DFT results

Formula; Space group; Theory; Calculated energy gap [eV]
Ca2GeO4; P21/c; r²SCAN; 4.40